HSE06 predicts that an O atom in an interstitial position near the boundary between monoclinic HfO2(001) and amorphous SiO2 (on the a-SiO2 side, 0.1 Å from interface 2, bonds to Si: 2 at charge 0, 2 at charge -2) (remark: one site in one model; the defect moves or rebonds away from this site; its depth differs with its charge; this method missed its lab check) has an isotropic part of the 17O hyperfine tensor at the atom with the largest spin, charge state -1 of -32.9 MHz.
HSE06 gives a S–vacancy defect pair (S(O)–V(O)) in m-HfO2 (charge +1, spin 1/2, on the O site with 3 Hf at a mean 2.08 Å and the O site with 3 Hf at a mean 2.08 Å, about C1 symmetry, nucleus: O with 4 Hf at 2.10 to 2.29 Å, 2.15 Å from the atom with the most spin) a ¹⁷O principal hyperfine coupling constant (smallest in magnitude) of -4.18 MHz, a principal component of A(¹⁷O) with the second-largest magnitude of -4.39 MHz, a ¹⁷O HFC principal value Aii (greatest in magnitude) of -16.3 MHz and a core correction A1c to the ¹⁷O Fermi-contact hyperfine coupling of 2.48 MHz.
ωB97M-V/SMD//B3LYP-D4 gives Si–O bond cleavage in the silicon oxynitride cluster model Si(NH2)3-OSiH3 by H2PO4⁻ in aqueous solution (associative alternative to the lowest reaction path identified, at 1 M etchant with 3 more explicit waters) (remark: this method missed its lab check) a Gibbs free energy barrier at 25 °C (largest rise from the reactants or any preceding minimum) of 98.4 kJ/mol.
r2SCAN+rVV10 predicts that one He atom in vitreous CaMgSi2O6 (min.-energy site, 1 cell, d(center–nearest atom) = 2.9 Å in pristine glass, min. contact d(He···O) = 2.91 Å) (remark: not checked against measurements; a learned potential made the glass) has a ΔE_sol (free gas → dissolved state, negative if exothermic) of -0.05 eV and a zero-point energy correction to the solution energy of 0.02 eV.
PBEsol ΔSCF on r2SCAN+rVV10 geometries gives a surface Ga atom (bonded to 3 As, and to O of the adsorbate; 0.5 Å below the adsorbate-free surface's top heavy atom) beside intact adsorbed HCOOH on pristine GaAs (110) facet (adsorbate coverage of 0.74 per nm²) (remark: its lab check passed, but had no case like this) a Ga 2p3/2 core-level shift with respect to the substrate line of 0.20 eV.
r2SCAN+rVV10 predicts that a single Al adatom at a close-packed step of fcc Co(100) has an adatom energy at the step bottom relative to the terrace of -0.743 eV.
DD-PBE0 on HSE06 geometries predicts that a C–Ga defect pair (C(O)–Ga(Hf)) in HfZrO4 in Pc (polar orthorhombic phase, Hf and Zr in alternate (001) planes, charge 0, spin 1/2, on the O site with 2 Hf and 1 Zr at a mean 2.11 Å, about C1 symmetry, nucleus: Zr with 7 O at 2.08 to 2.24 Å, 3.1 Å from the atom with the most spin) (remark: this charge is never the stable one; the isotropic part is numerically unsure by about 3 MHz; the isotropic part lacks core polarization) has an isotropic hyperfine parameter a for zirconium-91 of -14.3 MHz.
rev-vdW-DF2 predicts that the band of the antisymmetric deformation of CH3 bonded to N (4 modes per cell) at the reacting site after the step SiMe3(NMe2) → SiMe3* + NMe2* on α-quartz SiO2(0001), bare and siloxane-reconstructed (cell area 1.4 nm²) (remark: such values missed their lab check in r2SCAN+rVV10; the product may have lower forms) has a harmonic vibrational frequency (intensity-weighted average) of 1450 cm-1.
r2SCAN+rVV10 on r2SCAN geometries predicts that an Zn atom inserted into amorphous Zn2SiO4 (charge 0 e, most stable site in each amorphous cell, cell-averaged) (remark: not checked against measurements; a learned potential made the glass; charge or spin leaves the guest in some cells) has a formation energy in the Zn-rich limit (bulk Zn reference) of 0.33 eV and a solution energy referenced to the isolated Zn atom of -1.35 eV.
r2SCAN predicts that an O atom (bonded to 3 Ga; 2.75 Å from the defect) at interstitial H (charge +1; as a hydroxyl; nearest metals Ga at 2.3 Å, Ga at 2.4 Å, Ga at 2.7 Å, Ga at 2.7 Å and Ga at 3.0 Å) in amorphous-phase Ga2O3 (remark: not checked against measurements; a learned potential made the glass; without the cell's charged background, about 0.2 eV higher per unit of positive charge; with the core hole its sign may differ) has a ΔEB(O 1s, initial state) with respect to the pristine-film O average of -0.01 eV and a change in the atom's initial-state O 1s binding energy on introducing the defect of 0.29 eV.
rev-vdW-DF2 on r2SCAN+rVV10 geometries gives 1H-WSe2 monolayer (free-standing) with two nearest-possible Se vacancies on opposite faces, plus one Si atom (remark: barely checked against measurements) a binding energy at the most stable site (relative to the free atom, positive if bound) of 4.04 eV and a deepest-site energy referenced to an adatom on the defect-free sheet of -2.79 eV.
transition-state theory on RPBE with PBEsol's prefactor predicts that one adsorbed iron atom at a step with a triangular microfacet (B type) on the (111) surface of rhodium (remark: the same calculation in r2SCAN+rVV10 missed its lab check on barriers) has a terrace site-to-site jump frequency per path at 25 °C of 2.2e+09 s⁻¹, a terrace site-to-site jump frequency per path at 100 °C of 9.1e+09 s⁻¹, a terrace site-to-site jump frequency per path at 250 °C of 4.7e+10 s⁻¹ and a terrace site-to-site jump frequency per path at 400 °C of 1.2e+11 s⁻¹.
r2SCAN with HSE06 band edges predicts that Li on Mg's site in MgZn7Se8 in F-43m (an ordered alloy, in the growth that favours it most, with chemical potentials relative to the elements of -2.13 eV for Li and -2.91 eV for Mg) (remark: not checked against measurements) has a formation energy in the +1 charge state with the Fermi level at the valence band maximum of 1.13 eV, a formation energy in the -1 charge state with the Fermi level at the valence band maximum of 1.24 eV and an energy of defect formation with the Fermi level at the gap centre of -0.01 eV.
HSE06 gives the polar orthorhombic Pca21 phase of HfO2 codoped with nitrogen on 3.12% and hydrogen on 3.12% of the anion sites (mechanically free, Hf32O60N2H2 cell, monodomain, long axis as 1, polarization as 3, sign of P taken from the fluorite reference) (remark: not checked against measurements) a piezoelectric charge constant d33 of -0.9 pm/V, a piezoelectric charge constant d31 of -3.5 pm/V, a piezoelectric charge constant d32 of -1.6 pm/V, a piezoelectric charge constant d15 of -3.3 pm/V, a piezoelectric charge constant d24 of 5.1 pm/V and a clamped-film piezoelectric coefficient d33,f along c of -2.35 pm/V.
B3LYP-D4/C-PCM gives the first transition state in the aqueous cleavage of the Si-C bond of Si(OSiH3)2(OH)-CH3 (a cluster model of a low-k organosilicate) by HF with H3O⁺ (3 further explicit waters, etchant at 1 mol/L, its parts already together, associative path; at this point: Si-F forms and 3 H transfers) an interatomic distance r(Si-C) for the bond to the departing group of 1.837 Å, an imaginary frequency magnitude of 253 cm-1, a forming Si–F bond distance of 2.283 Å and an attack angle relative to the bond to the leaving group of 85 deg.
HSE06 gives an Al atom (bonded to 3 N at 1.87 to 1.93 Å; 1.9 Å from the defect's centre; 3.5 Å into the Al0.25Ga0.75N from the interface at the Ga face (0001) of Al0.25Ga0.75N) at an N vacancy (charge 0; spin moment 1 μB; 4.0 Å into the Al0.25Ga0.75N from the interface at the Ga face (0001) of Al0.25Ga0.75N) in a stack of Al2O3 on (0001)-oriented Al0.25Ga0.75N (remark: one small model of the interface; the glass has partly ordered) an IAO-derived net atomic charge q(Al) in the ground state of 0.90 e.
LAK ΔSCF on r2SCAN geometries predicts that a metal with a share of the trapped electrons at interstitial H (charge -1; with two electrons trapped on metals) in InGaZnO4 in a low-density amorphous state at 5.24 g/cm³ (remark: not checked against measurements; a learned potential made the glass; without the cell's charged background, about 0.2 eV higher per unit of positive charge; most sites include a lasting rearrangement of the glass; most sites are probably less stable than at charge +1) has a mean shift in Ga 2p core-electron binding energy (ΔCEBE) across 11 sites where the atom is gallium, measured from that element's average in the defect-free film of -0.38 eV, a lowest Ga 2p chemical shift from the mean gallium binding energy in the defect-free film (11 sites where the atom is gallium) of -0.77 eV and a ΔBE(Ga 2p) relative to the Ga mean in the defect-free film (max of 11 Ga sites) of -0.14 eV.
PW6B95-D3(BJ)//ωB97X-D3(BJ) gives the protonolysis reaction WCl6(g) + PH3(g) → W(PH2)Cl5(g) + HCl(g) (remark: the same calculation in ωB97M-V missed its lab check on activation energies) a ΔH‡(298 K) relative to separated reactants on the singlet surface of 118.3 kJ/mol.
r2SCAN on HSE06 geometries gives a P–P defect pair (P(Ge)–P(Si)) in zinc-blende SiGe in F-43m (an ordered alloy, charge +1, spin 1/2, about C3v symmetry, nucleus: Si with 4 Ge at 2.39 to 2.40 Å, 3.87 Å from the atom with the most spin, mean of 3 alike) a net unpaired spin inside the atomic Voronoi polyhedron of 0.020 electrons.
PBEsol gives Co on B's site in BN in F-43m (neutral, 2 unpaired electrons) (remark: rough, as its electronic state depends on the k-points) a cobalt–nitrogen distance for the 4 closest nitrogen neighbors of 1.77 Å.
r2SCAN gives an O atom (bonded to 3 In and 1 Ga; to 2 In and 1 Ga without the defect; 3.34 Å from the defect) at interstitial H (charge -1; as a hydroxyl; nearest metals Ga at 2.3 Å, In at 2.8 Å, In at 2.8 Å, In at 2.9 Å and Ga at 2.9 Å) in amorphous phase of In-Ga-Zn-O with 2:3:1 cation stoichiometry (remark: not checked against measurements; a learned potential made the glass; metals trap two of the electrons, and in HSE06 such forms are almost never as stable as charge +1; includes a lasting rearrangement of the glass; without the cell's charged background, about 0.2 eV higher per unit of positive charge; with the core hole its sign may differ) a ΔEB(O 1s, initial state) with respect to the pristine-film O average of -0.17 eV and a change in the atom's initial-state O 1s binding energy on introducing the defect of 0.08 eV.
LC-ωPBE-D3(BJ)/SMD//B3LYP-D4 predicts that the Si(OSiH3)3-H + Br2 reaction in water oxidizing the Si-H bond (cluster model of silicon's native oxide) (single-step oxidation in 1 M etchant, 3 extra water molecules treated explicitly) (remark: this method missed its lab check; the change with temperature is unreliable) has a log10 of the reaction rate per bond in 1/s from the Eyring equation at 80 °C with 1 M etchant of 1.6.
RPBE//rev-vdW-DF2 predicts that the reaction N2H4* → 2 NH2* on Ru(0001) precovered with 2.9 tmm per nm² (1.02 nm² cell, tmm: trimethylenemethane) (remark: not checked against measurements) has a surface reaction energy ΔE, each adsorbate in its own cell of -1.57 eV.
HSE06 on r2SCAN+rVV10 geometries gives Be+Ti co-substituted rocksalt GaN (cation-site fractions: 16.7% Be, 16.7% Ti) (σ = 0, single SQS configuration, Ga32Be8Ti8N48) (remark: not checked against measurements) a valence band offset relative to the wurtzite phase (anion-aligned) of -0.03 eV and a CBM relative to wurtzite CBM (aligned at the anions) of -0.19 eV.
HSE06 gives a C–S defect pair (C(N)–S(N)) in 2H-AlN (charge +1, spin 1/2, about Cs symmetry, nucleus: Al with 4 N at 1.88 to 1.90 Å, 4.76 Å from the atom with the most spin, mean of 2 alike) (remark: the isotropic part lacks core polarization) an aluminum-27 A-tensor principal value closest to zero of 2.64 MHz, a principal ²⁷Al hyperfine coupling of second-largest magnitude of 2.81 MHz and a largest-magnitude principal component of A(²⁷Al) of 5.78 MHz.
rev-vdW-DF2 gives the reaction H2O* + O* → 2 OH* on Si-terminated Mo3Si(110) precovered with 11.8 O per nm² (surface cell area 1.35 nm²) (remark: this method missed its lab check on clean surfaces' barriers; the surface itself rearranges; an adsorbed state may be short-lived; the layer has a lower arrangement that the search missed; the layer rearranges into a higher form than its reference, and a lower one may exist; a lower minimum lies just before the saddle; the top lies below the separated reactants or products) an activation barrier from reactants adsorbed at infinite separation of -0.09 eV.
rev-vdW-DF2 predicts that the reaction Al(Me-amd)(CH3)* → Al(Me-amd)* + CH3* on Al-terminated NiAl(100) (Me-amd: N,N'-dimethylacetamidinate) (remark: the barrier may be too low, as DFT didn't follow the whole path) has an Al–C distance in the transition state, breaking bond of 2.56 Å, a magnitude of the imaginary frequency at the transition state in the rigid-slab approximation of 116 cm-1, a net atomic Bader charges summed over the adsorbate in the transition state of -2.62 e and a ZPE correction to Ea,fwd of -0.04 eV.
HSE06 gives Ta on Ti's site in rutile TiO2 in P42/mnm (charge 0, spin 1/2, about C2v symmetry, nucleus: Ti with 6 O at 1.86 to 2.03 Å, 2.86 Å from the atom with the most spin, the higher in isotropic coupling's size of 2 such) (remark: hardly checked against measurements for such a metal; the defect's images may have set the spin's place; much of the isotropic part may be the PAW potential's error; the orbital term is left out, and may be large) an isotropic HFCC of titanium-47 of 1.38 MHz.
r2SCAN+rVV10 gives the reaction Ta-O + HCl → Ta-Cl + H-O of one molecule with one Ta-O bond in vitreous Ta2O5 (breaking one 2.01 Å bond, chosen for its low saddle-point energy, between an attacked Ta with 5 O ligands and a leaving O linking 3 Ta at 100° and 141° to the bond) (remark: barely checked against measurements; a learned potential made the glass; probably about 0.2 eV too low, to judge by coupled cluster on molecules; the search is unsure in glasses with a metal; the attacked bond doesn't fully break) a reaction barrier measured from the free molecule and the empty glass of 0.29 eV and an energy barrier relative to the most stable pre-reaction complex at the bond of 0.28 eV.
r2SCAN-D4//ωB97X-D3(BJ) gives the reactant complex (RC) of the protolysis HfI4(g) + CH3SH(g) → Hf(CH3S)I3(g) + HI(g) (singlet spin state) (remark: not checked against measurements) an enthalpy at 298 K with respect to the infinitely separated reactants of -51.3 kJ/mol.
r2SCAN+rVV10 predicts that the etch step *In + *AsH2 + HF(g) → *In-F + AsH3(g) (HF turning AsH2 into AsH3; once the site has reacted with 2 HF) on clean (110) facet of InAs (1.57 nm² surface cell) (remark: its k-points omit Γ, so the gap may be too wide) has a calculated thin-slab energy gap before the reaction step, taking surface states into account of 1.74 eV and a calculated Eg (thin slab with surface states, after the step, any gaseous product desorbed) of 1.64 eV.
HSE06 gives a Pb-for-Zn substitution in zinc-blende ZnSe in F-43m (total magnetic moment 0 μB for q = +2 and 1 μB for q = +1) a configuration-coordinate difference ΔQ between the q = +2 and q = +1 equilibrium geometries of 2.63 amu^½ Å and a peak atomic displacement for the +2/+1 charge-state pair of 0.12 Å.